r²SCAN on r²SCAN+rVV10 geometries gives a C atom (bonded to 2 F and C; C-F 1.30 Å, C-C 1.34 Å) of intact adsorbed hexafluorobutadiene on F-terminated amorphous Al2O3 (7.2 F nm⁻²) (adsorption density 0.90 nm⁻²) (remark: one small patch, and a learned potential made the glass; the surface is metastable, as it has a lower form) a ground-state Bader charge of C of 1.19 e, a C Bader charge (core-hole state, incl. hole charge) of 0.31 e and an extra electrons in the adsorbate's Bader volumes with the core hole relative to the ground state (overestimate of charge transfer) of 0.07.
HSE06 on r²SCAN geometries predicts that an In atom (bonded to 4 O; to 5 O without the defect; 2.63 Å from the defect) at interstitial H (charge -1; as a hydroxyl; nearest metals Ga at 2.4 Å, Zn at 2.5 Å, In at 2.6 Å, Zn at 2.8 Å and Zn at 2.8 Å) in amorphous multicomponent oxide with In, Ga and Zn cations in a mole ratio of 1:3:2 (remark: such values missed their lab check, which had only other elements; a learned potential made the glass; metals trap two of the electrons, and in HSE06 such forms are almost never as stable as charge +1) has a C_Q(¹¹⁵In) of -274 MHz.
transition-state theory on PBEsol with r²SCAN+rVV10's prefactor gives an individual Co atom on the (110) surface of Ag (remark: the same calculation in r2SCAN+rVV10 missed its lab check on barriers; the adatom is metastable, as it's lower once it enters or rearranges the surface) a per-path rate constant for hopping in the lowest-barrier direction at 25 °C of 3.8e+06 s⁻¹, a per-path rate constant for hopping in the lowest-barrier direction at 100 °C of 5.7e+07 s⁻¹, a per-path rate constant for hopping in the lowest-barrier direction at 250 °C of 1.2e+09 s⁻¹ and a per-path rate constant for hopping in the lowest-barrier direction at 400 °C of 6.7e+09 s⁻¹.
r²SCAN ΔSCF predicts that an O atom (neighbours In at 2.07 Å (which has 5 O), In at 2.19 Å (5 O), In at 2.24 Å (5 O), In at 2.46 Å (6 O); 2.88 Å from the defect) at an O vacancy holding one H (charge +1; as H on metal; the missing O was bonded to 4 In; nearest metals In at 2.2 Å, In at 2.3 Å, In at 2.3 Å, In at 2.6 Å and In at 3.9 Å) in amorphous-phase In2O3 (remark: not checked against measurements; a learned potential made the glass; without the cell's charged background, about 0.2 eV higher per unit of positive charge) has a core-electron binding energy shift ΔCEBE of O 1s from the O mean in the defect-free film of 0.32 eV.
DFT-r2SCAN gives Cu on Ga's site at the Ga core of the Frank partial of vacancy type in GaAs [F-43m] (Burgers vector 1/3⟨111⟩, line along ⟨110⟩, fault plane (111), lowest core structure found, one defect per 16.0 Å of line) a nearest-neighbor distance of Cu at the dislocation core, charge state 0 of 2.34 Å, a Löwdin atomic charge of Cu at the dislocation core (defect charge state 0) of 0.75 e, a lowest-energy site to core center distance (q = 0) of 0.4 Å and a percentage excess in Voronoi volume, in the pristine core, at its preferred site in charge state 0 of 9.4 %.
TASK gives interstitial H near the interface of HfO2 on GaAs(110) (1.9 Å into the GaAs from interface 2, the lower (110) face of GaAs against HfO2, bonded to 1 As + 1 Ga at charge +1, bonded to 1 Ga at charge -1) (remark: one site in one model; shallow levels aren't counted; includes a wider rearrangement of the stack; its depth differs with its charge) a stable charge state q at EF = EV (GaAs) of 1 e and a stable charge state for the Fermi level at the GaAs conduction band minimum of -1 e.
LAK on r²SCAN geometries gives an O atom (bonded to 2 In, 1 Ga and 1 Zn at 1.90 to 2.15 Å) in a-InGaZnO4 (cooling rate 3 K/ps) (undefected host, quenched structure no. 6) (remark: such values missed their lab check; a learned potential made the glass) an oxygen-17 quadrupolar coupling C_Q of -1.94 MHz.
DFT-r2SCAN gives cerium-doped anatase TiO2 (I41/amd), 3.12% Ti-site substitution, 9.1×10²⁰ cm⁻³ (periodic dopants in the neutral charge state, lattice vectors of the r2SCAN-relaxed undoped host, spin-orbit effects omitted) (remark: the same calculation in HSE06 missed its lab check) a calculated doping-induced band gap change between the host-like band edges of 0.048 eV.